Computed values

## 4H-SiC, B incorporated on the Si sublattice paired with a C monovacancy, in its lowest form at each charge
DFT-HSE06 results
remark: not checked against measurements
ΔE^f (q = +1, E_F = E_v, hydrostatic, ΔV/V_0 = -1.5%): -152 meV
ΔE^f (q = +1, E_F = E_v, hydrostatic, ΔV/V_0 = +1.5%): 137 meV
strain-induced shift in formation energy under -2% in-plane biaxial strain on (001), q = +1, E_F = E_VBM: -639 meV
strain-induced shift in formation energy under +2% in-plane biaxial strain on (001), q = +1, E_F = E_VBM: 640 meV
change in defect formation energy at -1% strain under uniaxial stress along [100] for charge state +1, most favorable orientation, Fermi level at the VBM: -67 meV
change in defect formation energy at +1% strain under uniaxial stress along [100] for charge state +1, most favorable orientation, Fermi level at the VBM: 152 meV

## GaN, P incorporated on the N sublattice paired with a N monovacancy, in its lowest form at each charge
DFT-HSE06 results
remark: not checked against measurements
ΔE^f (q = -1, E_F = E_v, hydrostatic, ΔV/V_0 = -1.5%): 236 meV
ΔE^f (q = -1, E_F = E_v, hydrostatic, ΔV/V_0 = +1.5%): -241 meV
strain-induced shift in formation energy under -2% in-plane biaxial strain on (001), q = -1, E_F = E_VBM: 242 meV
strain-induced shift in formation energy under +2% in-plane biaxial strain on (001), q = -1, E_F = E_VBM: -503 meV
change in defect formation energy at -1% strain under uniaxial stress along [100] for charge state -1, most favorable orientation, Fermi level at the VBM: -90 meV
change in defect formation energy at +1% strain under uniaxial stress along [100] for charge state -1, most favorable orientation, Fermi level at the VBM: -143 meV

## Si, Au at a substitutional site, in its lowest form at each charge
DFT-HSE06 results
remark: the spin is unsure
ΔE^f (q = +1, E_F = E_v, hydrostatic, ΔV/V_0 = -1.5%): 23 meV
ΔE^f (q = +1, E_F = E_v, hydrostatic, ΔV/V_0 = +1.5%): -24 meV
strain-induced change in formation energy of the defect in charge state +1 with the Fermi level at the valence band maximum, most favourable orientation, (001) biaxial strain of -2%: -253 meV
strain-induced change in formation energy of the defect in charge state +1 with the Fermi level at the valence band maximum, most favourable orientation, (001) biaxial strain of +2%: -53 meV
change in defect formation energy at -1% strain under uniaxial stress along [110] for charge state +1, most favorable orientation, Fermi level at the VBM: -1 meV
change in defect formation energy at +1% strain under uniaxial stress along [110] for charge state +1, most favorable orientation, Fermi level at the VBM: -29 meV

## monoclinic ZrO2 in P21/c, Co on Zr's site, in its lowest form at each charge
DFT-HSE06 results
remark: the supercell may bias an open shell's anisotropy; not checked against measurements
ΔE^f (q = -1, E_F = E_v, hydrostatic, ΔV/V_0 = -1.5%): -41 meV
ΔE^f (q = -1, E_F = E_v, hydrostatic, ΔV/V_0 = +1.5%): 56 meV
strain-induced shift in formation energy under -2% in-plane biaxial strain on (001), q = -1, E_F = E_VBM: -125 meV
strain-induced shift in formation energy under +2% in-plane biaxial strain on (001), q = -1, E_F = E_VBM: 98 meV
formation energy relative to the unstrained crystal at -1% strain under [100] uniaxial stress, charge -1, Fermi energy at the valence band edge: 7 meV
formation energy relative to the unstrained crystal at +1% strain under [100] uniaxial stress, charge -1, Fermi energy at the valence band edge: -3 meV

## monoclinic HfO2, P incorporated on the Hf sublattice, in its lowest form at each charge
DFT-HSE06 results
remark: not checked against measurements
ΔE^f (q = +1, E_F = E_v, hydrostatic, ΔV/V_0 = -1.5%): 64 meV
ΔE^f (q = +1, E_F = E_v, hydrostatic, ΔV/V_0 = +1.5%): -92 meV
strain-induced shift in formation energy under -2% in-plane biaxial strain on (001), q = +1, E_F = E_VBM: -217 meV
strain-induced shift in formation energy under +2% in-plane biaxial strain on (001), q = +1, E_F = E_VBM: -104 meV
formation energy relative to the unstrained crystal at -1% strain under [100] uniaxial stress, charge +1, Fermi energy at the valence band edge: 37 meV
formation energy relative to the unstrained crystal at +1% strain under [100] uniaxial stress, charge +1, Fermi energy at the valence band edge: -53 meV